First-principles data

Q: What does GGA-PBE give for YGaO3 [R-3c] (on the lattice of YAlO3)?
A: The lowest optical phonon at the zone centre (negative if imaginary) is -90.76 cm⁻¹, the mean electronic relative permittivity is 4.501, the long-wavelength refractive index (mean over directions) is 2.122 and the birefringence (extraordinary less ordinary index) is -0.075.

Q: What does MACE-MPA-0 (machine-learned potential) give for TiGe [P63/mmc]?
A: The lowest optical phonon at the zone centre (negative if imaginary) is 85.01 cm⁻¹.

Task: estimate the MACE-MPA-0 (machine-learned potential) result for Fe7Pt8Ni [Cmmm].
Answer: lowest optical phonon at the zone centre (negative if imaginary) 57.26 cm⁻¹

Q: What does GGA-PBE give for GaLu3O6 [R3]?
A: The lowest optical phonon at the zone centre (negative if imaginary) is 110.2 cm⁻¹.